## PtSnTh in F$\bar{4}$3m, No. 216
r²SCAN + spin-orbit coupling results
remark: The undoped crystal's own electrons and holes change the coefficient by 10 μV/K or more up to 10¹⁸ per cm³ at 600 K and up to 10¹⁹ at 900 K, and the second set's often at heavier doping and lower temperature too. Those values hang on the gap, and on giving electrons and holes the same relaxation time. HSE06 gives these bands a gap of 0.95 eV
undoped thermopower S at 600 K with relaxation time inversely proportional to the DOS: 39 uV/K
undoped thermopower S at 900 K with relaxation time inversely proportional to the DOS: 75 uV/K

## Ag$_{2}$Ga$_{2}$Se$_{3}$Te in C2, No. 5
HSE06 + spin-orbit coupling results
undoped thermopower S at 900 K with relaxation time inversely proportional to the DOS: -727 uV/K

## ClIn in Cmcm, No. 63
HSE06 + spin-orbit coupling results
undoped thermopower S at 900 K with relaxation time inversely proportional to the DOS: 65 uV/K

## Cu$_{2}$ScTe$_{4}$Y in P2/m, No. 10
r²SCAN + spin-orbit coupling results
remark: The undoped crystal's own electrons and holes change the coefficient by 10 μV/K or more up to 10¹⁸ per cm³ at 300 K, up to 10¹⁹ at 600 K and up to 10²⁰ at 900 K, and the second set's often at heavier doping and lower temperature too. Those values hang on the gap, and on giving electrons and holes the same relaxation time. r2SCAN usually makes a gap too narrow. HSE06 gives these bands a gap of 0.49 eV
undoped thermopower S at 300 K with relaxation time inversely proportional to the DOS: 51 uV/K
undoped thermopower S at 600 K with relaxation time inversely proportional to the DOS: 28 uV/K
undoped thermopower S at 900 K with relaxation time inversely proportional to the DOS: 41 uV/K